Relaxed structures from a DFT study of CH2CH(O)CCH adsorbed on Ir(100)

They can include metastable forms and reference structures, such as a clean host or a free molecule. Learned potentials proposed many of the starting structures, and made any amorphous part.

A slab (C4H4Ir80O), relaxed in rev-vdW-DF2 with the first 48 atoms held:
89
Lattice="10.9144 0 0 0 10.9144 0 0 0 25" pbc="T T F"
Ir 0 0 6
Ir 2.729 0 6
Ir 5.457 0 6
Ir 8.186 0 6
Ir 0 2.729 6
Ir 2.729 2.729 6
Ir 5.457 2.729 6
Ir 8.186 2.729 6
Ir 0 5.457 6
Ir 2.729 5.457 6
Ir 5.457 5.457 6
Ir 8.186 5.457 6
Ir 0 8.186 6
Ir 2.729 8.186 6
Ir 5.457 8.186 6
Ir 8.186 8.186 6
Ir 1.364 1.364 7.929
Ir 4.093 1.364 7.929
Ir 6.822 1.364 7.929
Ir 9.55 1.364 7.929
Ir 1.364 4.093 7.929
Ir 4.093 4.093 7.929
Ir 6.822 4.093 7.929
Ir 9.55 4.093 7.929
Ir 1.364 6.822 7.929
Ir 4.093 6.822 7.929
Ir 6.822 6.822 7.929
Ir 9.55 6.822 7.929
Ir 1.364 9.55 7.929
Ir 4.093 9.55 7.929
Ir 6.822 9.55 7.929
Ir 9.55 9.55 7.929
Ir 0 0 9.859
Ir 2.729 0 9.859
Ir 5.457 0 9.859
Ir 8.186 0 9.859
Ir 0 2.729 9.859
Ir 2.729 2.729 9.859
Ir 5.457 2.729 9.859
Ir 8.186 2.729 9.859
Ir 0 5.457 9.859
Ir 2.729 5.457 9.859
Ir 5.457 5.457 9.859
Ir 8.186 5.457 9.859
Ir 0 8.186 9.859
Ir 2.729 8.186 9.859
Ir 5.457 8.186 9.859
Ir 8.186 8.186 9.859
Ir 1.348 1.356 11.818
Ir 4.093 1.366 11.802
Ir 6.832 1.36 11.821
Ir 9.55 1.369 11.826
Ir 1.368 4.102 11.805
Ir 4.088 4.098 11.808
Ir 6.81 4.086 11.8
Ir 9.552 4.092 11.805
Ir 1.366 6.838 11.837
Ir 4.092 6.828 11.827
Ir 6.802 6.817 11.795
Ir 9.567 6.82 11.817
Ir 4.094 9.543 11.824
Ir 6.821 9.57 11.832
Ir 9.548 9.559 11.819
Ir 1.342 9.547 11.855
Ir 2.738 0.012 13.631
Ir 5.41 0.042 13.636
Ir 2.729 2.735 13.632
Ir 5.447 2.742 13.633
Ir 8.18 2.743 13.624
Ir 0.008 2.756 13.627
Ir 0.003 5.449 13.64
Ir 5.452 5.446 13.635
Ir 8.18 5.424 13.612
Ir 2.73 5.457 13.636
Ir 8.192 8.048 13.645
Ir 0.086 0.022 13.708
Ir 2.751 8.184 13.662
Ir 10.875 8.2 13.73
Ir 8.084 0.065 13.805
Ir 5.47 8.212 13.753
C 7.901 9.466 15.16
O 9.611 0.058 15.265
C 6.837 8.536 15.279
C 10.285 8.647 15.754
C 9.201 9.71 15.921
H 9.955 7.704 16.217
H 6.739 7.906 16.174
H 0.286 8.984 16.266
H 9.048 9.962 16.989

A slab (C4H4Ir80O), relaxed in rev-vdW-DF2 with the first 48 atoms held:
89
Lattice="10.9144 0 0 0 10.9144 0 0 0 25" pbc="T T F"
Ir 0 0 6
Ir 2.729 0 6
Ir 5.457 0 6
Ir 8.186 0 6
Ir 0 2.729 6
Ir 2.729 2.729 6
Ir 5.457 2.729 6
Ir 8.186 2.729 6
Ir 0 5.457 6
Ir 2.729 5.457 6
Ir 5.457 5.457 6
Ir 8.186 5.457 6
Ir 0 8.186 6
Ir 2.729 8.186 6
Ir 5.457 8.186 6
Ir 8.186 8.186 6
Ir 1.364 1.364 7.929
Ir 4.093 1.364 7.929
Ir 6.822 1.364 7.929
Ir 9.55 1.364 7.929
Ir 1.364 4.093 7.929
Ir 4.093 4.093 7.929
Ir 6.822 4.093 7.929
Ir 9.55 4.093 7.929
Ir 1.364 6.822 7.929
Ir 4.093 6.822 7.929
Ir 6.822 6.822 7.929
Ir 9.55 6.822 7.929
Ir 1.364 9.55 7.929
Ir 4.093 9.55 7.929
Ir 6.822 9.55 7.929
Ir 9.55 9.55 7.929
Ir 0 0 9.859
Ir 2.729 0 9.859
Ir 5.457 0 9.859
Ir 8.186 0 9.859
Ir 0 2.729 9.859
Ir 2.729 2.729 9.859
Ir 5.457 2.729 9.859
Ir 8.186 2.729 9.859
Ir 0 5.457 9.859
Ir 2.729 5.457 9.859
Ir 5.457 5.457 9.859
Ir 8.186 5.457 9.859
Ir 0 8.186 9.859
Ir 2.729 8.186 9.859
Ir 5.457 8.186 9.859
Ir 8.186 8.186 9.859
Ir 1.388 1.353 11.789
Ir 4.103 1.367 11.824
Ir 6.821 1.375 11.834
Ir 9.522 1.357 11.806
Ir 1.362 4.108 11.803
Ir 4.09 4.091 11.836
Ir 9.543 4.094 11.811
Ir 1.364 6.819 11.825
Ir 4.09 6.821 11.822
Ir 6.832 6.81 11.829
Ir 9.543 6.835 11.813
Ir 1.379 9.546 11.808
Ir 4.089 9.548 11.824
Ir 6.814 9.555 11.807
Ir 9.547 9.556 11.808
Ir 6.844 4.09 11.855
Ir 2.731 0.006 13.64
Ir 5.459 0.001 13.639
Ir 0.03 2.642 13.6
Ir 5.447 5.463 13.646
Ir 0 8.217 13.617
Ir 2.734 8.184 13.646
Ir 5.457 8.187 13.639
Ir 8.177 8.211 13.63
Ir 0.005 10.913 13.612
Ir 8.185 10.912 13.64
Ir 2.716 2.75 13.723
Ir 5.46 2.721 13.661
Ir 8.243 2.736 13.742
Ir 2.72 5.421 13.728
Ir 8.104 5.474 13.72
Ir 0.043 5.559 13.733
C 0.402 3.978 15.056
C 1.85 4.051 15.19
O 9.548 5.475 15.275
C 8.955 3.15 15.744
C 10.036 4.221 15.887
H 9.298 2.203 16.185
H 2.325 4.107 16.181
H 8.058 3.487 16.289
H 10.232 4.457 16.951

A slab (C4H4Ir80O), relaxed in rev-vdW-DF2 with the first 48 atoms held:
89
Lattice="10.9144 0 0 0 10.9144 0 0 0 25" pbc="T T F"
Ir 0 0 6
Ir 2.729 0 6
Ir 5.457 0 6
Ir 8.186 0 6
Ir 0 2.729 6
Ir 2.729 2.729 6
Ir 5.457 2.729 6
Ir 8.186 2.729 6
Ir 0 5.457 6
Ir 2.729 5.457 6
Ir 5.457 5.457 6
Ir 8.186 5.457 6
Ir 0 8.186 6
Ir 2.729 8.186 6
Ir 5.457 8.186 6
Ir 8.186 8.186 6
Ir 1.364 1.364 7.929
Ir 4.093 1.364 7.929
Ir 6.822 1.364 7.929
Ir 9.55 1.364 7.929
Ir 1.364 4.093 7.929
Ir 4.093 4.093 7.929
Ir 6.822 4.093 7.929
Ir 9.55 4.093 7.929
Ir 1.364 6.822 7.929
Ir 4.093 6.822 7.929
Ir 6.822 6.822 7.929
Ir 9.55 6.822 7.929
Ir 1.364 9.55 7.929
Ir 4.093 9.55 7.929
Ir 6.822 9.55 7.929
Ir 9.55 9.55 7.929
Ir 0 0 9.859
Ir 2.729 0 9.859
Ir 5.457 0 9.859
Ir 8.186 0 9.859
Ir 0 2.729 9.859
Ir 2.729 2.729 9.859
Ir 5.457 2.729 9.859
Ir 8.186 2.729 9.859
Ir 0 5.457 9.859
Ir 2.729 5.457 9.859
Ir 5.457 5.457 9.859
Ir 8.186 5.457 9.859
Ir 0 8.186 9.859
Ir 2.729 8.186 9.859
Ir 5.457 8.186 9.859
Ir 8.186 8.186 9.859
Ir 9.543 1.35 11.8
Ir 1.363 1.375 11.823
Ir 4.095 1.363 11.814
Ir 6.831 1.372 11.818
Ir 1.348 4.098 11.823
Ir 4.089 4.088 11.822
Ir 6.838 4.095 11.828
Ir 9.541 4.089 11.823
Ir 1.364 6.816 11.823
Ir 4.099 6.826 11.811
Ir 6.84 6.804 11.832
Ir 9.54 6.83 11.811
Ir 4.085 9.549 11.821
Ir 6.811 9.546 11.799
Ir 9.551 9.548 11.803
Ir 1.374 9.554 11.812
Ir 2.734 0.006 13.64
Ir 5.451 2.717 13.638
Ir 5.456 5.46 13.642
Ir 0.002 8.207 13.617
Ir 2.737 8.186 13.641
Ir 5.459 8.186 13.636
Ir 8.183 8.201 13.631
Ir 5.457 10.912 13.634
Ir 8.179 10.886 13.625
Ir 10.912 10.905 13.621
Ir 2.733 2.738 13.715
Ir 8.124 2.681 13.698
Ir 2.765 5.443 13.71
Ir 0.073 5.549 13.726
Ir 8.12 5.471 13.723
Ir 10.912 2.663 13.761
C 0.654 4.135 15.095
C 2.088 4.087 15.211
O 9.613 5.357 15.307
C 9.647 2.878 15.496
H 8.487 2.969 15.581
C 10.284 4.204 15.919
H 9.885 2.04 16.166
H 2.594 4.08 16.186
H 10.33 4.388 17.007
